{"compound": "reaction Ru(dmpd)* + O* → Ru* + CH3C(CH2)CHC(CH3)CH2O* on Ru(10-11)", "system": "dmpd: 2,4-dimethylpentadienyl", "method": "harmonic transition-state theory on rev-vdW-DF2", "remark": "this method missed its lab check on barriers; the saddle is only one stage's, and another may be higher; a much lower path may exist; DFT didn't follow the whole path", "log₁₀(k1/s⁻¹), forward step, per site with θ = 1 for each adsorbed reactant, T = 200 °C": -18.9, "log₁₀(k1/s⁻¹), forward step, per site with θ = 1 for each adsorbed reactant, T = 300 °C": -13.1, "log₁₀(k1/s⁻¹), forward step, per site with θ = 1 for each adsorbed reactant, T = 400 °C": -9.0, "log10(k_rev/s⁻¹) at 300 °C, per site at unit coverages": -3.1}